Calculated properties

OH-terminated amorphous SiO<sub>2</sub> (4.1 OH nm⁻²), reaction O-H* + MoO2Cl2 → O-MoO2Cl* + HCl at a full inhibitor layer of trimethoxy(phenyl)silane (bound by SiPh(OMe)3 + H* → SiC8H11O2* + CH4O; 2.1 per nm²), 1.45 nm² supercell by HSE06-D3(BJ)//r²SCAN+rVV10 (remark: not checked against measurements; one patch of a glass that a learned potential made; the slab has a lower form) → transition-state energy (relative to the separated reactants) -0.12 eV, activation barrier (from the adsorbed state) 0.56 eV, reaction energy (from the separated reactants to the adsorbed products) -0.39 eV, reaction energy (from the separated reactants to the separated products) -0.20 eV